ωB97M-V//ωB97X-D3(BJ) predicts that loss of F⁺ from gas-phase ZrF₂Cl⁺ leaving neutral ZrFCl (remark: not checked against measurements) has a ΔE of dissociation at 0 K of 16.42 eV. one-shot HSE06 on r2SCAN+rVV10 orbitals and geometries predicts that a free-standing θ-Al₂O₃(001) slab (C2/m) with 6 cation layers (indexed on a 11.8 × 2.9 × 5.6 Å cell, 2×1 cell, with 1 × (O replaced by 2 F) on each face per 34 Å² cell) (remark: this method missed its lab check; the k-mesh can miss a band edge) has a bulk-referenced ionization potential (average of the two surfaces) of 9.43 eV. DD-r2SCAN gives a Sr-for-Ga substitution in GaN (spin state with total moment 1 μB for defect charge 0 and 0 μB for defect charge -1) a (0/-) acceptor level above the valence band of 1.05 eV and a (0/-) acceptor level below the conduction band of 2.64 eV. ωB97M-V//r2SCAN+rVV10 with a CCSD(T) cluster correction gives the reaction GeH4(g) + Cl* → H* + GeH3Cl(g) (exchange with a surface group; the two bonds swap partners) at a surface Si atom on Cl-terminated Si(001)-(2×1) under −1.5% biaxial strain (2.29 nm² surface cell) (remark: not checked against measurements; includes a rearrangement after desorption) an Ea,overall incl. desorption (largest energy increase from any state to a later one) of 1.85 eV. r2SCAN predicts that an O vacancy (charge +1; the missing O was bonded to 1 In and 3 Zn; nearest metals In at 1.8 Å, Zn at 1.9 Å, Zn at 2.2 Å, Zn at 2.6 Å and Zn at 3.3 Å) in amorphous In-Zn oxide (In:Zn = 1:1) (remark: not checked against measurements; a learned potential made the glass; it may ionize in a larger cell; this form is never the stable one in HSE06) has an rms width of the whole ESR spectrum from In, Ga and H hyperfine coupling of 364.7 mT, a standard deviation of the complete electron paramagnetic resonance line shape from hyperfine coupling to all indium, gallium and hydrogen nuclei but the single largest contributor of 18.9 mT and an unpaired-spin participation ratio relative to the cell size (about 160 atoms) of 0.058. vdW-DF2 gives BuNH2 adsorbed on Ru(0001), with a quarter layer of O in hcp hollows (2×2) (coverage 0.99 per nm², intact) a length of the shortest adsorbate-to-surface N-Ru bond of 2.33 Å. scalar-relativistic PBE0 predicts that an isolated neutral Sr–Rh atom pair (CM-frame energies, classical scattering off the repulsive wall of the lowest electronic state found) (remark: not checked against measurements) has a transport cross-section σtr at E = 100 eV of 4.53 Å², a transport cross-section σtr at E = 300 eV of 3.00 Å², a transport cross-section σtr at E = 1000 eV of 1.72 Å² and a transport cross-section σtr at E = 3000 eV of 0.900 Å². r2SCAN ΔSCF on HSE06 geometries gives the mean line of the regular Al atoms inside the amorphous Al2O3 in a stack of Al2O3 on In-terminated InAs(001) (remark: one small model of the interface) an Al 2p line position on the binding-energy scale (InAs VBM at zero, calibrated to one measured line) of 74.21 eV. LDA gives monoclinic (P21/c) HfO2 with Sc on 3.12% of the cation sites and Nb on 3.12% of the cation sites (stress-free, one quasi-random Hf30ScNbO64 cell) (remark: not checked against measurements) an ε∞ (mean) of 5.05. a mean-field microkinetic model on rev-vdW-DF2 (worse than guessing on published processes) predicts that Ir deposition on the (111) face of Ir via thermal ALD half-cycles of Ir(acac)3 and HCOOH (doses: 10 Pa for 2 s then 100 Pa for 10 s, with 5 s purges, acac: acetylacetonate) (remark: this model missed its lab check; the model has no sink for the precursor's carbon, so any that stays limits growth; the precursor may go on decomposing, so the real window may end far lower; the film may be impure) has a bottom of the ALD process temperature window, scan of 50–400 °C of 350 °C. HSE06-D3(BJ)//r2SCAN+rVV10 gives the reaction Si2H6(g) → Si2H5* + H* (dissociative adsorption; Si2H5 goes to the P atom and H to the Si atom) at the two atoms of one dimer (bare Si and bare P) on clean Si(001)-2×1 (2.36 nm² cell) (remark: not checked against measurements; its electronic state is in doubt) an E_ads of the unreacted molecule (negative = bound) of -0.74 eV and a reaction energy from separated reactants to product of -1.82 eV. PBE0-D3(BJ)//ωB97X-D3(BJ) gives gaseous Ir(SiH2Cl)Cl2 (remark: the singlet is spin-contaminated, so the true gap may be twice this; strong spin-orbit coupling is left out) a singlet energy relative to the triplet of 20.3 kJ mol⁻¹.